We ran DD-RSH-CAM on Ir on Mo's site in 2H-MoTe2 in P63/mmc (remark: this charge state isn't settled) and found that its distance from the Ir atom to its nearest neighbour, Te (charge +2) is 2.62 Å and its displacement of the Ir atom from the lattice site (charge +2) is 0.26 Å.